{"compound": "orthorhombic Ga2Al2PN3", "space_group": "Pmm2, No. 25", "method": "DFT (r2SCAN)", "formation enthalpy [eV/atom]": -0.82}
{"compound": "rhombohedral LiInO2", "space_group": "R-3m, No. 166", "method": "PBEsol+D3", "formation enthalpy [eV/atom]": -1.92}
{"compound": "hexagonal NbIrIn", "space_group": "P-62m, No. 189", "method": "hybrid DFT (HSE06)", "remark": "doubtful: it includes the strain energy of another functional's geometry", "formation enthalpy [eV/atom]": -0.41}
{"compound": "tetragonal Zr8FeNi3", "space_group": "P422, No. 89", "method": "DFT (PBEsol)", "formation enthalpy [eV/atom]": -0.30}
{"compound": "D1a WNi4", "method": "SevenNet-0 (machine-learned potential)", "formation enthalpy [eV/atom]": -0.17}
{"compound": "tetragonal Cd2SnSiAs4", "space_group": "I-42m, No. 121", "method": "DFT (LDA)", "formation enthalpy [eV/atom]": -0.04}
{"compound": "monoclinic BaSrZrS4", "space_group": "P2_1/m, No. 11", "method": "DFT (r2SCAN)", "formation enthalpy [eV/atom]": -2.14}
{"compound": "Cu2GaAlSeS3", "space_group": "P1", "method": "PET-OMAD-S+D3(BJ) (machine-learned potential)", "formation enthalpy [eV/atom]": -0.69}
{"compound": "Co6CuRuAl4", "space_group": "I4mm", "method": "DFT (LDA)", "remark": "doubtful: it includes the strain energy of another functional's geometry", "formation enthalpy [eV/atom]": -0.25}
{"compound": "orthorhombic Mg2ZnCdHf2O8", "space_group": "Imm2, No. 44", "method": "DFT (r2SCAN)", "formation enthalpy [eV/atom]": -2.83}
{"compound": "trigonal Fe2Co3Si", "space_group": "P-3m1, No. 164", "method": "SevenNet-l3i5 (machine-learned potential)", "formation enthalpy [eV/atom]": -0.31}
{"compound": "tetragonal BaCdTe2", "space_group": "I-4m2, No. 119", "method": "DFT (PBEsol)", "formation enthalpy [eV/atom]": -1.01}
{"compound": "Sn3TeS3Se2", "space_group": "Cm", "method": "HSE06+D3(BJ)", "formation enthalpy [eV/atom]": -0.44}
{"compound": "trigonal Nb6CN2", "space_group": "P-31m, No. 162", "method": "SevenNet-0 (machine-learned potential)", "formation enthalpy [eV/atom]": -0.71}
{"compound": "tetragonal ZrIrGa5", "space_group": "P4/mmm, No. 123", "method": "BEEF-vdW", "formation enthalpy [eV/atom]": -0.44}
{"compound": "Na2YBiTe4", "space_group": "P2/m", "method": "DFT (PBEsol)", "formation enthalpy [eV/atom]": -0.92}
{"compound": "tetragonal SrCuCl4", "space_group": "I4/mcm, No. 140", "method": "hybrid DFT (HSE06)", "remark": "not the ground state", "formation enthalpy [eV/atom]": -1.66}
{"compound": "trigonal InPbS3", "space_group": "P-31m, No. 162", "method": "DFT (LDA)", "remark": "doubtful: it includes the strain energy of another functional's geometry", "formation enthalpy [eV/atom]": -0.33}
{"compound": "triclinic Sn3PtS4Se2Te2", "space_group": "P1, No. 1", "method": "PET-OMat-S+D3(BJ) (machine-learned potential)", "formation enthalpy [eV/atom]": -0.38}
{"compound": "monoclinic CaBa4Se3S2", "space_group": "Cm, No. 8", "method": "PET-OMat-S (machine-learned potential)", "formation enthalpy [eV/atom]": -2.02}
{"compound": "tetragonal YPt3P", "space_group": "I4mm, No. 107", "method": "MACE-MPA-0 (machine-learned potential)", "formation enthalpy [eV/atom]": -1.01}
{"compound": "trigonal GaAl3N2Sb2", "space_group": "P3m1, No. 156", "method": "DFT (PBEsol)", "remark": "doubtful: it relaxed to a cell whose proportions differ from the given one's by over 8%", "formation enthalpy [eV/atom]": -0.28}
{"compound": "tetragonal CaRu2Al3", "space_group": "P4/mmm, No. 123", "method": "SevenNet-0 (machine-learned potential)", "formation enthalpy [eV/atom]": -0.53}
{"compound": "orthorhombic Mg4MoTeO10", "space_group": "Amm2, No. 38", "method": "DFT (r2SCAN)", "formation enthalpy [eV/atom]": -2.30}